BaTbAgS₃ (C2/m)
functional: r2SCAN+rVV10
electron effective mass along b: 0.33 m_0
c-axis electron effective mass: 0.38 m_0
electron effective mass m* parallel to the reciprocal axis a*: 1.0 m_0

Sc₂CuZn₃ (Pmm2)
functional: r2SCAN meta-GGA
unscreened free-carrier plasma energy ħω_p: 4.65 eV
smallest principal Drude plasma energy ħω_p: 3.60 eV
energy of the lowest plasmon mode: 13.62 eV
−ε1/ε2 at 633 nm: 0.77
solar energy absorption of an opaque layer: 37 %
visible light transmittance of a 10 nm film: 42 %